Computed values

Q: What does DFT-r2SCAN give for PbCuSb (space group P2₁3)?
A: The mean density of states in a window of roughly ±0.4 eV centred on EF is 0.515 states/eV per atom and the highest Γ-point phonon frequency of the simulation cell is 179.3 cm⁻¹.

Q: What does DFT-HSE06 give for InPtCd (space group F4̄3m)?
A: The mean density of states in a window of roughly ±0.4 eV centred on EF is 0.367 states/eV per atom and the highest Γ-point phonon frequency of the simulation cell is 155.6 cm⁻¹.